DFT results

Within RPBE + harmonic transition-state theory on rescaled r2SCAN geometries and vibrations, an extra He atom in amorphous TaN (mean over cells, no tunneling) (remark: not checked against measurements; one hop may have a higher saddle; an unconverged hop may be higher; the chain of hops may not join up in DFT; mostly host atoms move at a saddle, so the prefactor is poor; for H in metallic glasses such barriers are mostly above the measured ones; a learned potential made the glass; may be off by several orders of magnitude) is found to have a log10 of the diffusivity in m²/s (25 °C) of -59.6, a log10 of the diffusivity in m²/s (100 °C) of -48.9 and a log10 of the diffusivity in m²/s (400 °C) of -30.1.